How well do first-principles methods describe Sb2Te3 (R-3m)?

### Band gap
| source | value | notes |
|---|---|---|
| DFT-LDA | 0.00 eV | calculated |
| LAK | 0.00 eV | calculated |
| r2SCAN+D4 | 0.33 eV | calculated |
| GGA-PBE | 0.00 eV | calculated |
| LDA (VWN) | 0.00 eV | calculated |
| vdW-DF-cx | 0.00 eV | calculated |
| HSE03 | 0.00 eV | calculated |
| PBE+D2 | 0.00 eV | calculated |
| PW91 | 0.00 eV | calculated |
| PBE+D3(BJ) | 0.00 eV | calculated |
| r²SCAN | 0.00 eV | calculated |
| PBEsol+D3 | 0.00 eV | calculated |
| revTPSS | 0.00 eV | calculated |
| optB88-vdW | 0.00 eV | calculated |
| experiment | 0.3 eV | rhombohedral |

### Debye temperature
| source | value | notes |
|---|---|---|
| DFT-LDA | 222.6 K | calculated |
| SevenNet-l3i5+D3(BJ) (machine-learned potential) | 168.6 K | calculated |
| PBE+D3(BJ) | 206.8 K | calculated |
| experiment | 160 K | approximate value |